DFT-r2SCAN run on Ti3SiB4 (P63/mmc) finished: crystallographic density D_x = 4.35 g/cm^3, crystal binding energy relative to isolated atoms = 6.41 eV/atom, DOS at the Fermi level = 0.217 per eV per atom